DFT results

compound  symmetry  theory  cell volume per atom [A^3/atom]
Fe2CoPd3  P4/mmm  DFT-PBEsol  13